- ScSbO$_4$ (I4$_1$/amd, tetragonal): MACE-MPA-0 (machine-learned potential) enthalpy of formation -2.3 eV atom⁻¹
- Sb$_4$GaVS$_{10}$ (Cm, monoclinic): PW91 (remark: doubtful: it includes the strain energy of another functional's geometry) enthalpy of formation -0.3 eV atom⁻¹
- Hf$_4$AlGa (P4/mcc, tetragonal): DFT (PBE) enthalpy of formation -0.3 eV atom⁻¹
- ScTaP$_2$ (P$\bar{6}$m2, hexagonal), P$\bar{6}$m2 atomic arrangement with 5% mixed pairs: PET-MAD-S 1.6 (machine-learned potential) enthalpy of formation -1.2 eV atom⁻¹
- PdNiSi$_2$ (P2$_1$/m, monoclinic): MACE-MPA-0 (machine-learned potential) enthalpy of formation -0.5 eV atom⁻¹
- CuMnV$_2$Se$_7$ (C2, monoclinic): PET-OMat-S (machine-learned potential) enthalpy of formation -0.3 eV atom⁻¹
- GdNiSi (P2$_1$/c, monoclinic): PBE+U enthalpy of formation -0.8 eV atom⁻¹
- Mg2CaHgS4 (R3m): SevenNet-l3i5 (machine-learned potential) enthalpy of formation -1.2 eV atom⁻¹
- NbP (niobium phosphide) (I4$_1$md, tetragonal): DFT (r2SCAN) (remark: doubtful: it includes the strain energy of another functional's geometry) enthalpy of formation -1.1 eV atom⁻¹
- Pt$_2$Ga$_3$ (P$\bar{3}$m1, trigonal): DFT (r2SCAN) enthalpy of formation -0.6 eV atom⁻¹
- Ga$_3$B$_3$N$_4$P$_2$ (P3m1, trigonal): PBE+rVV10L (remark: doubtful: it includes the strain energy of another functional's geometry) enthalpy of formation 0.2 eV atom⁻¹
- ZnZrO2Br2 (P4mm): vdW-DF-cx (remark: doubtful: it includes the strain energy of another functional's geometry) enthalpy of formation -2.3 eV atom⁻¹